Calculated properties

Crystal	Symmetry	Functional	Lowest ω_opt(Γ) (< 0 if imaginary) [cm-1]
TiMo8	C2/m	MACE-MPA-0 (machine-learned potential)	163.5